DFT results

Within r²SCAN+rVV10, Y/Nb co-substituted Pca2₁ ZrO$_{2}$ (Y on 6.25% of cation sites, Nb on 6.25% of cation sites) ((001) film at +2% biaxial strain, one quasi-random Zr28Y2Nb2O64 cell, single domain, axis 1 the long one and 3 along the polarization as counted from fluorite) (remark: not checked against measurements) is found to have an elastic constant C44 of 79 GPa, an elastic constant C55 of 63 GPa and an elastic constant C66 of 94 GPa.

polar orthorhombic (Pca21) Hf0.5Zr0.5O2 with Ca on 3.12% of the cation sites and compensating vacancies on 1.56% of the O sites ((111) film at 0% biaxial strain, one quasi-random Zr16Hf15CaO63 cell, single domain, axis 1 the long one and 3 along the polarization as counted from fluorite) was studied in LDA (remark: not checked against measurements), where its elastic constant C44 equals 86 GPa, its elastic constant C55 equals 88 GPa and its elastic constant C66 equals 123 GPa.

polar o-ZrO$_{2}$ with 3.12% of the cations replaced by Ca and 1.56% of the O sites left vacant as compensation ((001) film at -1% biaxial strain, one quasi-random Zr31CaO63 cell, single domain, axis 1 the long one and 3 along the polarization as counted from fluorite) was studied in r2SCAN (remark: not checked against measurements), where its elastic constant C44 equals 83 GPa, its elastic constant C55 equals 82 GPa and its elastic constant C66 equals 119 GPa.

Within LDA, polar o-ZrO$_{2}$ with 3.12% of the cations replaced by Mg and 1.56% of the O sites left vacant as compensation ((111) film at -1% biaxial strain, one quasi-random Zr31MgO63 cell, single domain, axis 1 the long one and 3 along the polarization as counted from fluorite) (remark: not checked against measurements) is found to have an elastic constant C44 of 82 GPa, an elastic constant C55 of 88 GPa and an elastic constant C66 of 122 GPa.

Within LDA, oxygen-deficient ferroelectric o-phase Hf$_{0.5}$Zr$_{0.5}$O$_{2}$ (Pca2_1), uncompensated, O-site vacancy fraction 6.25% (stress-free, one quasi-random Hf16Zr16O60 cell, single domain, axis 1 the long one and 3 along the polarization as counted from fluorite) (remark: not checked against measurements) is found to have an elastic constant C44 of 90 GPa, an elastic constant C55 of 98 GPa and an elastic constant C66 of 137 GPa.

Within PBEsol, ZrO$_{2}$ in space group Pca2₁ (No. 29) ((111) film at +3% biaxial strain, single domain, axis 1 the long one and 3 along the polarization as counted from fluorite) (remark: not checked against measurements) is found to have an elastic constant C44 of 69 GPa, an elastic constant C55 of 40 GPa and an elastic constant C66 of 83 GPa.

Within PBEsol, La,Si-codoped polar orthorhombic (Pca2_1) HfO$_{2}$ with La on 6.25% and Si on 3.12% of the cation sites and compensating vacancies on 1.56% of the O sites (stress-free, one quasi-random Hf29La2SiO63 cell, single domain, axis 1 the long one and 3 along the polarization as counted from fluorite) (remark: not checked against measurements; a more distorted form of the stress-free polar phase is lower) is found to have an elastic constant C44 of 78 GPa, an elastic constant C55 of 70 GPa and an elastic constant C66 of 105 GPa.

Within HSE06, o-ZrO$_{2}$ (Pca21) with 6.25 cation % Y filled layer by layer into adjacent cation planes stacked along [001] and compensating vacancies at 1.56% of the O positions (stress-free, Zr30Y2O63 cell, single domain, axis 1 the long one and 3 along the polarization as counted from fluorite) (remark: not checked against measurements) is found to have an elastic constant C44 of 76 GPa, an elastic constant C55 of 66 GPa and an elastic constant C66 of 100 GPa.